DFT results

compound	symmetry	case	method	remark	result
WNbS3Te	P3m1	As substituting for S (site 3 of 3), 16.7% As	LDA	doubtful	N(E) within ~0.4 eV of E_F 0.652 states/eV per atom
LiMnRhO4	Imma	-	GGA-PBEsol	-	highest spin magnetic moment among all atomic sites 2.744 μ_B